| crystal | symmetry | system | method | remark | result | lab value |
|---|---|---|---|---|---|---|
| SiGe | I-4m2 | - | DFT (PBEsol) | - | DOS near EF (about ±0.2 eV) 0.360 states/eV per atom; mean Fermi velocity ⟨vF⟩ 13.33 10⁵ m/s | - |
| InAlPBi | R3m | under biaxial strain of -1.5% in the (0001) plane | DFT-LDA | doubtful | DOS near EF (about ±0.2 eV) 0.020 states/eV per atom | - |
| PbGe | F-43m | - | MS2 | - | DOS near EF (about ±0.2 eV) 0.153 states/eV per atom; mean Fermi velocity ⟨vF⟩ 8.165 10⁵ m/s | - |
| Sn | Cmmm | - | DFT-LDA | doubtful | DOS near EF (about ±0.2 eV) 0.525 states/eV per atom | - |
| ZnSnO2 | R-3m | at a pressure of 12 GPa | DFT (PBEsol) | - | DOS near EF (about ±0.2 eV) 0.146 states/eV per atom | - |
| MnP-type platinum silicide | - | - | DFT (PBE) | - | DOS near EF (about ±0.2 eV) 0.224 states/eV per atom | - |
| Ni2La2I | P-6m2 | - | revPBE | - | DOS near EF (about ±0.2 eV) 0.922 states/eV per atom | - |
| NiRu5Ti4 | P4/mmm | under biaxial strain of -1% in the (110) plane | DFT (PBEsol) | - | DOS near EF (about ±0.2 eV) 0.784 states/eV per atom; spin polarization ratio near the Fermi energy -11.03 %; largest single-site spin moment (m_max) 0.563 Bohr magnetons; E_strain 3.766 meV per atom; avg. in-plane stress (+ = tension) -4.449 GPa | - |
| NiNbSi | F-43m | at a pressure of 3 GPa | revTPSS | - | DOS near EF (about ±0.2 eV) 0.857 states/eV per atom; mean Fermi velocity ⟨vF⟩ 3.331 10⁵ m/s | - |
| ScIn2P2Bi | P-6m2 | - | DFT-LDA | - | DOS near EF (about ±0.2 eV) 0.607 states/eV per atom | - |
| TaZrC2 | P4/nmm | - | DFT (PBEsol) | doubtful | DOS near EF (about ±0.2 eV) 0.246 states/eV per atom | - |
| MoWN2 | P-3m1 | - | DFT (PBE) | - | DOS near EF (about ±0.2 eV) 0.449 states/eV per atom; mean Fermi velocity ⟨vF⟩ 7.196 10⁵ m/s | - |
| Ta2NbZrSi4 | Pmmm | - | WC | - | DOS near EF (about ±0.2 eV) 0.454 states/eV per atom | - |
| MoZrN2 | R-3m | at a pressure of 5 GPa | TPSS | - | DOS near EF (about ±0.2 eV) 0.510 states/eV per atom; mean Fermi velocity ⟨vF⟩ 4.915 10⁵ m/s | - |
| GaMnGe | P4/nmm | under biaxial strain of -1% in the (100) plane | DFT (PBE) | - | DOS near EF (about ±0.2 eV) 0.580 states/eV per atom; largest single-site spin moment (m_max) 1.817 Bohr magnetons; E_strain 1.233 meV per atom; avg. in-plane stress (+ = tension) -1.388 GPa | unstrained GaMnGe (Cu2Sb type, P4/nmm): ordered moment 1.66 μB (for Mn, M(I) site) |
| Ru4AlTaTi2 | P4/mmm | - | DFT (r2SCAN) | - | DOS near EF (about ±0.2 eV) 0.152 states/eV per atom | - |